{"compound": "tetragonal Ca4GeSTe4", "space_group": "I4", "method": "PBEsol", "formation energy per atom [eV per atom]": -1.4}
{"compound": "cubic Ga2LaSc", "space_group": "Fm-3m", "method": "r2SCAN", "formation energy per atom [eV per atom]": -0.6}
{"compound": "rhombohedral IrPd2Sn4", "space_group": "R-3m", "method": "PET-OMat-S (machine-learned potential)", "formation energy per atom [eV per atom]": -0.4}
{"compound": "Ca4Ag3Bi", "space_group": "R-3m", "method": "SOGGA", "formation energy per atom [eV per atom]": -0.4}